Calculated properties

Calculations on a free-standing (100) film of 6 cation layers cut from monoclinic (P21/c) ZrO2 (in-plane lattice relaxed, with areas as cut, bare) with HSE06 on r2SCAN+rVV10 geometries (remark: this method missed its lab check; the k-mesh can miss a band edge) yield a bulk-referenced ionization potential (average of the two surfaces) of 8.53 eV.
With HSE06 on r2SCAN+rVV10 geometries, we obtain for a slab model of the tetragonal HfO2 (110) surface (P42/nmc, free-standing, 8 cation layers) (Miller indices referred to a 3.6 × 3.6 × 5.2 Å cell, 2 H2O adsorbed per 26 Å² surface cell on each side) (remark: this method missed its lab check; it may have no barrier to the lower form; sensitive to the arrangement of H; only metastable; the k-mesh can miss a band edge) a bulk-referenced ionization potential (average of the two surfaces) of 6.66 eV.
With one-shot HSE06 on r2SCAN+rVV10 orbitals and geometries, we obtain for a vacuum-separated Hf0.5Zr0.5O2 (101) slab containing 8 cation planes and constructed from the non-centrosymmetric orthorhombic structure (space group Pca2_1) (polarized along c, alternating planes of hafnium and zirconium, 1 oxygen per 37 Å² of each face exchanged for 2 fluorine apiece) (remark: not checked against measurements; it may have no barrier to the lower form; only metastable; the k-mesh can miss a band edge) an ionisation energy E_I on the P+ side of 7.48 eV, an ionization energy (IE) at the face with negative polarization charge of 9.33 eV, a χ (P⁺ surface) of 2.93 eV, an electron affinity of the negative polar surface of 4.79 eV and a calculated bandgap (counting any surface states) of 4.54 eV.